DFT results

At the HSE06 level, Al_i in AlN (net spin 1 μB at charge +2 and 0 μB at charge +1) (remark: one charge is never the lowest (negative U); such barriers missed their lab check, and real ones can be far lower) shows a classical electron-capture energy barrier from the crossing of the configuration-coordinate curves, initial charge +2 of 0.43 eV, an Eb (Marcus), electron capture, q = +2 of 0.14 eV, a classical barrier for hole capture at charge state +1 (configuration-coordinate diagram) of 2.09 eV and a Marcus barrier for hole capture in charge state +1 of 0.94 eV.

At the HSE06 level, P on Si's site next to Sn on Si's site in α-quartz SiO2 (P3221) (net spin 1 μB at charge 0 and 0 μB at charge -1, in a metastable form at charge 0) (remark: one vibration describes it poorly; such barriers missed their lab check, and real ones can be far lower) shows a classical electron-capture energy barrier from the crossing of the configuration-coordinate curves, initial charge 0 of 0.35 eV, an Eb (Marcus), electron capture, q = 0 of 0.16 eV and a Marcus barrier for hole capture in charge state -1 of 1.62 eV.

According to DD-r2SCAN, Lu on Hf's site next to Lu on Hf's site in monoclinic HfO2 (P21/c) (net spin 1 μB at charge -1 and 0 μB at charge -2, in a metastable form at charge -2) (remark: one charge is never the lowest (negative U); the pair isn't bound at some charges; the host also self-traps holes; from an extrapolated curve; such barriers missed their lab check, and real ones can be far lower) has a classical barrier for hole capture at charge state -2 (configuration-coordinate diagram) of 0.02 eV and a Marcus barrier for hole capture in charge state -2 of 0.01 eV.

At the DD-r2SCAN level, the H_i-C_O associate in HfZrO4 (Pc) (on the O site with 2 Hf + 1 Zr neighbours at a mean 2.11 Å, net spin 1 μB at charge +2 and 0 μB at charge +1, in a metastable form at charge +1) (remark: it has rearranged away from the named sites; one charge is never the lowest (negative U); the host also self-traps holes; such barriers missed their lab check, and real ones can be far lower) shows a classical barrier for hole capture at charge state +1 (configuration-coordinate diagram) of 0.66 eV and a Marcus barrier for hole capture in charge state +1 of 0.60 eV.

According to DD-r2SCAN, Sn on Al's site in alpha-Al2O3 (R-3c) (net spin 1 μB at charge 0 and 0 μB at charge -1) (remark: one charge is never the lowest (negative U); such barriers missed their lab check, and real ones can be far lower) has a classical electron-capture energy barrier from the crossing of the configuration-coordinate curves, initial charge 0 of 0.37 eV and an Eb (Marcus), electron capture, q = 0 of 0.36 eV.

At the HISS level, Al on Ga's site next to interstitial H in wurtzite GaN (P63mc) (net spin 1 μB at charge 0 and 0 μB at charge -1) (remark: one charge is never the lowest (negative U); the pair isn't bound at some charges; such barriers missed their lab check, and real ones can be far lower) shows a classical electron-capture energy barrier from the crossing of the configuration-coordinate curves, initial charge 0 of 0.05 eV, an Eb (Marcus), electron capture, q = 0 of 0.08 eV, a classical barrier for hole capture at charge state -1 (configuration-coordinate diagram) of 0.57 eV and a Marcus barrier for hole capture in charge state -1 of 0.24 eV.

According to HISS, Ag_Zr in baddeleyite (ZrO2) (net spin 0 μB at charge -1 and 1 μB at charge -2) (remark: such barriers missed their lab check, and real ones can be far lower) has a classical electron-capture energy barrier from the crossing of the configuration-coordinate curves, initial charge -1 of 1.14 eV and an Eb (Marcus), electron capture, q = -1 of 1.04 eV.